crystal	symmetry	case	theory	remark	result
(101̄0)-oriented hexagonal SrPd₂In surface	P6₃/mmc	11.9 Å film	HSE06	doubtful: it includes the strain energy of another functional's geometry	surface energy 1.1 J/m2
Sc₃Ga	-	(101̄0) surface slab, about 11 Å thick, with Ti for the outermost Sc	PBEsol	doubtful	density of states within about 0.2 eV of the Fermi level 1.292 states/eV per atom
tetragonal CaCo₂BP	I4mm	-	PBEsol	-	elastic constant C33 87.96 GPa; elastic constant C44 81.86 GPa; Poisson's ratio (Hill average) 0.174; longitudinal speed of sound in a polycrystal 6.364 km/s; transverse speed of sound in a polycrystal 3.998 km/s; elastic Debye temperature 557.9 K
WCr	Pm-3m	V substituting for W, 12.5% V	r2SCAN	-	density of states within about 0.4 eV of the Fermi level 0.496 states/eV per atom
Y2ZnAl	Amm2	neutral Zn-on-Al antisite, 24-atom cell	r2SCAN	doubtful: the result may have an error that comes from the set-up or the analysis	mean outward shift of the defect site's first shell of neighbours 0.014 Å
(100)-oriented tetragonal Li₂InSbSe₄ surface	I4̄m2	8.4 Å film	HSE06	-	calculated band gap 0.4 eV
(100)-oriented tetragonal BaMgGa₃ surface	I4̄m2	11.3 Å film	PBEsol	-	mean distance to the nearest neighbour 2.811 Å; distance between the film's outermost nuclei 9.432 Å; shortest distance between two atoms 2.570 Å
(100)-oriented tetragonal Na₂CdTiO₄ surface	I4̄	10.2 Å film	HSE06	-	surface energy 0.9 J/m2
Rb2LaOsO6	Fm-3m	(110) surface, 12.1 Å film	r2SCAN	-	work function 3.7 eV
InBi2Se4	R-3m	-	LDA	-	density of states within about 0.2 eV of the Fermi level 0.615 states/eV per atom
YRu4P12	Im-3	-	LDA	doubtful: it includes the strain energy of another functional's geometry	formation energy -0.7 eV/atom
HfZn3Ga3	R-3m	-	r2SCAN	-	formation energy -0.2 eV/atom